Computed values

According to HSE06 on r²SCAN geometries, an O atom (bonded to 1 In, 1 Ga and 1 Zn; 2.67 Å from the defect) at interstitial H (charge +1; as a hydroxyl; nearest metals In at 2.6 Å, In at 2.8 Å, In at 2.8 Å, In at 3.0 Å and Ga at 3.1 Å) in amorphous phase of In-Ga-Zn-O with 2:1:1 cation stoichiometry (remark: such values missed their lab check; a learned potential made the glass) has a nuclear quadrupole coupling constant C_Q of ¹⁷O of 5.91 MHz.
According to r²SCAN+rVV10, a surface O atom (bonded to H and 2 Al, and to Zn of the adsorbate; donating 2 H bonds to O; level with the adsorbate-free surface's top heavy atom) beside intact adsorbed ZnMe2 on hydroxylated α-Al2O3(0001), with 15.3 bridging OH per nm² (coverage 0.73 per nm²) has an O-H bond distance of 0.98 Å, a minimum O–Al bond length of 1.85 Å, a maximum O–Al bond length of 2.00 Å, a distance from surface O to the bonded Zn atom of the adsorbate of 2.17 Å and a r(H···O) of the shortest donated H-bond of 2.06 Å.